* Na<sub>4</sub>Li<sub>2</sub>Mn<sub>3</sub>O<sub>6</sub> in C2/c, monoclinic: PBE+U max. atomic spin moment m<sub>s</sub> 4.510 μ_B
* Mg7ZnO8 in P2/m: PBE+D3(BJ) CBM effective mass 0.33 m₀
* clausthalite (PbSe), +1% biaxial strain in the (001) plane: revTPSS lowest ω<sub>opt</sub>(Γ) (< 0 if imaginary) 44.78 cm^-1
* Sr<sub>2</sub>TiSnO<sub>6</sub> in I4/m, tetragonal, at 4 GPa: DFT (PBE) static ε<sub>r</sub> 30